Relaxed structures from a DFT study of these cases:
- interstitial N in Ru2Si (Pnma)
- off-center N on Si's site in Ru2Si (Pnma)
- interstitial N next to a vacancy of Ru in Ru2Si (Pnma)

They can include metastable forms and reference structures, such as a clean host or a free molecule. Learned potentials proposed many of the starting structures, and made any amorphous part.

A periodic cell (NRu127Si64), relaxed in r2SCAN:
192
Lattice="0 0 -14.7835 -10.5343 -8.0128 -7.3918 -10.5343 8.0128 7.3918" pbc="T T T"
Si -11.595 -7.004 -19.188
Ru -12.301 -5.007 -17.984
Ru -6.98 -5.002 -18.019
Si -9.47 -5.007 -17.734
Ru -5.319 -2.855 -16.993
Ru -10.616 -7.009 -16.901
Ru -15.869 -3.003 -16.909
Ru -10.621 -3.003 -16.9
Ru -7.981 -3.005 -16.389
Ru -13.241 -3.011 -16.34
Si -12.112 -5.022 -15.497
Si -6.853 -5.012 -15.524
Si -17.377 -1.009 -15.514
Si -12.103 -1.002 -15.515
Si -6.868 -0.978 -15.518
Si -1.466 -0.892 -15.464
Ru -9.663 -5.017 -15.263
Ru -14.926 -1.003 -15.272
Ru -9.662 -0.991 -15.269
Ru -4.426 -0.962 -15.231
Ru -11.433 -7.04 -14.275
Ru -16.689 -3.015 -14.301
Ru -11.389 -3.016 -14.3
Ru -6.187 -2.988 -14.337
Si -14.246 -3.026 -14.065
Si -8.937 -3 -14.09
Ru -13.084 -5.004 -13.214
Ru -7.825 -5.008 -13.23
Ru -13.087 -1.063 -13.243
Ru -18.348 -0.997 -13.21
Ru -7.831 -0.995 -13.215
Ru -2.552 -1.002 -13.225
Ru -15.724 -1.019 -12.654
Ru -10.463 -0.991 -12.661
Ru -10.458 -5.014 -12.649
Ru -5.19 -1 -12.647
Si -11.568 -7.022 -11.793
Si -16.856 -3.017 -11.808
Si -11.587 -3.006 -11.814
Si -6.344 -2.997 -11.849
Si -16.9 0.97 -11.837
Si -11.557 1.036 -11.768
Si -6.325 1.001 -11.796
Ru -13.988 0.919 -11.653
Ru -14.036 -3.021 -11.569
Ru -8.794 -3.001 -11.587
Ru -19.322 1.021 -11.571
Ru -8.783 1.007 -11.564
Ru -3.513 0.992 -11.567
Si -15.042 2.692 -10.686
Ru -12.286 -5.014 -10.597
Ru -7.003 -5.001 -10.631
Ru -17.585 -1.024 -10.605
Ru -12.264 -0.999 -10.6
Ru -7.033 -1.005 -10.609
Ru -1.735 -1.003 -10.607
Ru -12.374 3.029 -10.567
Ru -7.017 2.996 -10.588
Si -9.456 -5.002 -10.361
Si -14.708 -1.035 -10.355
Si -9.486 -0.995 -10.369
Si -9.477 3.023 -10.373
Si -4.22 2.998 -10.366
Si -4.194 -1 -10.341
N -14.253 3.942 -9.83
Ru -10.593 -7.008 -9.505
Ru -15.882 -3.003 -9.515
Ru -10.611 -3.009 -9.523
Ru -5.345 -2.994 -9.542
Ru -15.901 0.895 -9.516
Ru -10.604 1.042 -9.508
Ru -5.336 0.983 -9.503
Ru -10.615 5.008 -9.533
Ru -13.248 -3.002 -8.961
Ru -7.979 -3.009 -8.975
Ru -18.52 0.995 -8.964
Ru -13.228 0.982 -8.958
Ru -2.704 0.987 -8.953
Ru -7.966 5.002 -8.968
Ru -7.958 0.986 -8.949
Ru -13.232 5.109 -8.732
Si -12.124 -4.994 -8.11
Si -6.823 -4.996 -8.134
Si -17.39 -1.006 -8.112
Si -12.11 -1.01 -8.109
Si -6.835 -1.012 -8.123
Si -1.606 -1.015 -8.091
Si -11.983 2.975 -8.108
Si -6.832 2.974 -8.09
Ru -14.925 3.05 -8.04
Ru -9.67 -5.009 -7.887
Ru -14.925 -1.011 -7.856
Ru -9.664 -0.991 -7.895
Ru -9.591 2.999 -7.874
Ru -4.386 2.987 -7.875
Ru -9.6 7.007 -7.896
Ru -4.376 -1.012 -7.837
Ru -11.393 -6.966 -6.88
Ru -16.686 -3.005 -6.902
Ru -11.414 -3.004 -6.903
Ru -6.126 -3.002 -6.925
Ru -16.662 1.017 -6.923
Ru -11.399 0.988 -6.886
Ru -6.12 0.954 -6.858
Ru -11.315 5.035 -6.901
Si -14.227 -3.015 -6.662
Si -8.967 -2.994 -6.696
Si -19.507 0.995 -6.668
Si -8.949 0.993 -6.664
Si -3.666 0.986 -6.659
Si -14.232 1.057 -6.716
Si -8.893 5 -6.67
Si -14.337 5.01 -6.561
Ru -7.854 -5.002 -5.855
Ru -13.083 3.033 -5.875
Ru -13.097 -5.004 -5.812
Ru -2.558 -1.064 -5.753
Ru -18.36 -0.989 -5.83
Ru -13.105 -0.991 -5.832
Ru -7.832 -1.02 -5.822
Ru -7.807 2.99 -5.801
Ru -15.728 -1.003 -5.266
Ru -10.465 -1.009 -5.269
Ru -15.718 3.028 -5.305
Ru -10.454 3.004 -5.268
Ru -5.182 2.997 -5.257
Ru -10.449 7.029 -5.269
Ru -10.473 -4.994 -5.247
Ru -5.179 -1.072 -5.179
Si -6.443 -3.023 -4.488
Si -16.849 -3.007 -4.409
Si -11.604 -3.003 -4.412
Si -16.858 1.004 -4.437
Si -11.589 1.001 -4.411
Si -6.323 1 -4.396
Si -11.584 5.012 -4.439
Ru -14.052 -3.002 -4.178
Ru -8.83 -3.013 -4.191
Ru -19.314 1.007 -4.182
Ru -14.042 1.015 -4.224
Ru -8.789 0.998 -4.179
Ru -3.49 1.008 -4.189
Ru -14.025 5.02 -4.16
Ru -8.788 5.005 -4.184
Ru -17.55 -0.996 -3.213
Ru -12.291 -1.003 -3.215
Ru -7.079 -0.987 -3.212
Ru -12.301 3.01 -3.233
Ru -7.024 3.004 -3.2
Ru -1.694 -1.012 -3.148
Si -14.738 -0.992 -2.982
Si -9.512 -1 -2.976
Si -4.073 -0.959 -2.961
Si -14.77 3.007 -3.031
Si -9.482 3.003 -2.972
Si -4.215 2.998 -2.962
Si -9.497 7.017 -2.981
Ru -15.865 1.003 -2.152
Ru -10.616 1.01 -2.12
Ru -5.341 0.99 -2.12
Ru -10.616 5.004 -2.132
Ru -18.492 1.019 -1.578
Ru -13.236 1.001 -1.59
Ru -7.987 1.014 -1.561
Ru -2.709 1.011 -1.561
Ru -13.252 5.012 -1.555
Ru -7.985 5.004 -1.561
Si -12.123 3.012 -0.735
Si -6.852 3.009 -0.713
Ru -14.892 3.009 -0.543
Ru -9.668 3.005 -0.476
Ru -4.397 3.006 -0.48
Ru -9.666 7.01 -0.493
Ru -16.671 0.998 0.464
Ru -11.453 1.016 0.507
Ru -6.16 1.012 0.494
Ru -11.413 5.008 0.481
Si -19.483 0.996 0.712
Si -14.2 1.004 0.684
Si -8.989 1.01 0.739
Si -3.696 1.018 0.739
Si -8.978 5.014 0.735
Si -14.24 5.003 0.803
Ru -7.84 3.012 1.578
Ru -13.098 3.055 1.578
Ru -15.765 2.968 1.961
Ru -5.2 3 2.132
Ru -10.459 6.989 2.136
Ru -10.48 3.025 2.152
Si -11.756 5.002 2.93
Ru -8.754 5.012 3.212
Si -9.463 7.01 4.401

A periodic cell (NRu127Si64), relaxed in r2SCAN:
192
Lattice="0 0 -14.7835 -10.5343 -8.0128 -7.3918 -10.5343 8.0128 7.3918" pbc="T T T"
Si -11.604 -7.015 -19.196
Ru -12.299 -5.011 -17.993
Ru -7.08 -5.013 -17.997
Si -9.513 -5.02 -17.755
Ru -5.304 -3.005 -17.114
Ru -10.607 -7.024 -16.913
Ru -15.866 -3.005 -16.909
Ru -10.622 -3.005 -16.896
Ru -13.244 -3.005 -16.351
Ru -7.978 -3.005 -16.393
Si -12.11 -5.007 -15.503
Si -6.819 -5.018 -15.537
Si -17.365 -0.976 -15.473
Si -12.11 -1.002 -15.503
Si -6.819 -0.991 -15.537
Si -1.599 -0.969 -15.416
Ru -9.662 -5.016 -15.273
Ru -14.925 -1.001 -15.273
Ru -9.662 -0.994 -15.273
Ru -4.368 -1.05 -15.284
Ru -6.176 -3.005 -14.371
Ru -11.411 -7.022 -14.294
Ru -16.663 -3.005 -14.28
Ru -11.409 -3.005 -14.292
Si -14.213 -3.005 -14.068
Si -8.946 -3.005 -14.094
Ru -13.087 -5.003 -13.216
Ru -7.827 -5.004 -13.232
Ru -18.359 -0.991 -13.216
Ru -13.087 -1.007 -13.216
Ru -7.827 -1.006 -13.232
Ru -2.566 -1.009 -13.183
Ru -10.458 -5.009 -12.658
Ru -15.72 -0.982 -12.655
Ru -10.458 -1.001 -12.658
Ru -5.196 -1.021 -12.663
Si -6.359 -3.005 -11.855
Si -11.556 -7.015 -11.819
Si -16.82 -3.005 -11.804
Si -11.595 -3.005 -11.808
Si -16.851 1.017 -11.787
Si -11.556 1.006 -11.819
Si -6.31 1 -11.8
Ru -14.054 -3.005 -11.576
Ru -8.8 -3.005 -11.589
Ru -19.312 1.008 -11.586
Ru -14.015 1.036 -11.596
Ru -8.776 1 -11.576
Ru -3.528 0.995 -11.572
Ru -12.293 -5.013 -10.61
Ru -7.026 -5.004 -10.615
Ru -17.539 -0.997 -10.6
Ru -12.293 -0.997 -10.61
Ru -7.026 -1.006 -10.615
Ru -1.756 -1.004 -10.594
Ru -6.999 2.996 -10.581
Ru -12.223 2.987 -10.546
Si -9.475 -5.005 -10.364
Si -14.746 -0.977 -10.376
Si -9.475 -1.005 -10.364
Si -4.217 -1.001 -10.352
Si -14.668 3.014 -10.374
Si -9.444 3.009 -10.395
Si -4.222 2.998 -10.368
Ru -10.598 -6.999 -9.516
Ru -15.864 -3.005 -9.519
Ru -10.618 -3.005 -9.524
Ru -5.356 -3.005 -9.525
Ru -15.863 1.035 -9.52
Ru -10.598 0.989 -9.516
Ru -5.339 0.979 -9.497
Ru -10.591 5.008 -9.421
Ru -13.244 -3.005 -8.966
Ru -7.988 -3.005 -8.978
Ru -18.505 1.001 -8.969
Ru -13.238 1.003 -8.967
Ru -7.967 0.997 -8.95
Ru -2.708 1.004 -8.956
Ru -13.264 5.008 -8.962
Ru -7.952 5.008 -8.932
Si -12.123 -5.009 -8.116
Si -6.836 -5.002 -8.133
Si -17.383 -0.997 -8.108
Si -12.123 -1.001 -8.116
Si -6.836 -1.008 -8.133
Si -1.579 -0.979 -8.125
Si -6.83 2.979 -8.081
Si -12.133 2.972 -8.024
Ru -9.672 -5.01 -7.882
Ru -14.928 -0.994 -7.884
Ru -9.672 -1 -7.882
Ru -9.664 3.003 -7.89
Ru -4.391 3.005 -7.881
Ru -14.903 3.053 -7.893
Ru -9.664 7.013 -7.89
Ru -4.378 -1.013 -7.846
Ru -11.411 -7 -6.892
Ru -16.684 -3.005 -6.908
Ru -11.424 -3.005 -6.904
Ru -6.155 -3.005 -6.935
Ru -6.135 0.945 -6.851
Ru -16.674 1.013 -6.907
Ru -11.411 0.991 -6.892
Ru -11.413 5.008 -6.888
Si -14.227 -3.005 -6.679
Si -8.973 -3.005 -6.696
Si -19.486 0.998 -6.675
Si -14.227 1.024 -6.684
Si -8.963 0.999 -6.676
Si -3.704 1.017 -6.676
Si -8.968 5.008 -6.671
Si -14.312 5.008 -6.55
Ru -13.106 -5.014 -5.827
Ru -7.843 -4.985 -5.832
Ru -18.35 -0.994 -5.816
Ru -13.106 -0.996 -5.827
Ru -7.843 -1.025 -5.832
Ru -2.541 -1.048 -5.811
Ru -13.101 3.012 -5.791
Ru -7.825 2.994 -5.824
Ru -10.476 -5.007 -5.265
Ru -15.728 -1 -5.268
Ru -10.476 -1.002 -5.265
Ru -15.73 3.025 -5.271
Ru -10.458 3.006 -5.262
Ru -5.185 2.985 -5.263
Ru -10.458 7.01 -5.262
Ru -5.183 -1.098 -5.205
Si -6.513 -3.005 -4.484
Si -16.852 -3.005 -4.408
Si -11.606 -3.005 -4.411
Si -16.844 1.003 -4.408
Si -11.604 1.006 -4.413
Si -6.317 0.987 -4.395
Si -11.621 5.008 -4.442
Ru -14.054 -3.005 -4.183
Ru -8.877 -3.005 -4.192
Ru -19.31 1.004 -4.184
Ru -14.062 1.008 -4.18
Ru -8.778 0.995 -4.194
Ru -3.48 0.967 -4.204
Ru -8.728 5.008 -4.21
Ru -14.049 5.008 -4.136
Ru -17.533 -0.993 -3.189
Ru -12.299 -0.998 -3.21
Ru -7.08 -0.996 -3.213
Ru -1.689 -0.984 -3.154
Ru -12.291 3.008 -3.202
Ru -7.005 3 -3.208
Si -14.756 -0.995 -2.976
Si -9.513 -0.99 -2.972
Si -4.134 -1.011 -2.983
Si -14.751 3.004 -2.961
Si -9.457 2.998 -2.996
Si -4.211 2.98 -2.984
Si -9.457 7.018 -2.996
Ru -10.582 5.008 -2.213
Ru -15.873 1.024 -2.106
Ru -10.607 1.014 -2.129
Ru -5.329 0.968 -2.128
Ru -18.501 1.006 -1.558
Ru -13.242 0.999 -1.564
Ru -7.97 1.002 -1.577
Ru -2.703 1 -1.575
Ru -7.96 5.008 -1.583
Ru -13.253 5.008 -1.542
Si -12.114 2.983 -0.733
Si -6.848 3 -0.716
Ru -14.912 3.017 -0.454
Ru -9.625 3.004 -0.504
Ru -4.393 2.997 -0.493
Ru -9.625 7.012 -0.504
Ru -11.323 5.008 0.305
Ru -11.411 1.013 0.489
Ru -6.139 0.991 0.485
Ru -16.67 1.058 0.541
Si -19.497 1.004 0.715
Si -14.239 0.986 0.716
Si -8.952 1.005 0.716
Si -3.692 0.979 0.708
Si -8.905 5.008 0.736
Si -14.286 5.008 0.856
Ru -7.816 2.997 1.576
Ru -13.075 3.051 1.581
Ru -10.454 3.036 2.108
Ru -5.193 3.003 2.124
Ru -10.454 6.98 2.108
Ru -15.718 3.101 2.186
Si -11.902 5.008 2.483
Ru -8.745 5.008 3.23
N -12.167 5.008 4.217
Si -9.444 7.007 4.389
